* monoclinic Sr<sub>2</sub>VMoO<sub>6</sub> (space group P2/m): r²SCAN+U energy above the convex hull 18 meV per atom, calculated density 5.68 g/cm³